Calculated properties

We ran r2SCAN+D3 on amorphous Se0.328Ge0.31Si0.2Te0.162 (remark: a learned potential made the glass) and found that its formation energy is -0.0796 eV/atom.

We ran r²SCAN on amorphous Mg0.5Si0.36Y0.14O1.43 (remark: a learned potential made the glass) and found that its formation energy is -3.062 eV/atom.

We ran r²SCAN on amorphous Si0.44La0.37Al0.19O1.72 (remark: a learned potential made the glass) and found that its formation energy is -3.296 eV/atom.

When amorphous Se0.4As0.33Ge0.27 is calculated with r2SCAN+D3 (remark: a learned potential made the glass), the formation energy is -0.0557 eV/atom.

We ran r²SCAN on amorphous Si0.7Al0.24La0.06O1.85 (remark: a learned potential made the glass) and found that its formation energy is -2.999 eV/atom.

We ran r2SCAN+D3 on amorphous Se0.67Ge0.22Si0.11 (remark: a learned potential made the glass) and found that its formation energy is -0.247 eV/atom.

When amorphous Al0.55La0.31Si0.14O1.57 is calculated with r²SCAN (remark: a learned potential made the glass), the formation energy is -3.318 eV/atom.

We ran r2SCAN+D3 on amorphous Se0.42Ge0.31As0.27 (remark: a learned potential made the glass) and found that its formation energy is -0.0638 eV/atom.